Calculated properties

Compound	System	Method	Remark	Isotropic hyperfine parameter a for zirconium-91 [MHz]
baddeleyite (zirconium(IV) oxide)	La-for-Zr substitution, charge 0, spin 1/2, about C1 symmetry, nucleus: Zr with 7 O at 2.06 to 2.26 Å, 6.83 Å from the atom with the most spin	r²SCAN on HSE06 geometries	a lower, rearranged state exists; the isotropic part is numerically unsure by about 3 MHz; the isotropic part lacks core polarization; in a test radical the isotropic part was over 25% off the all-electron value	-2.04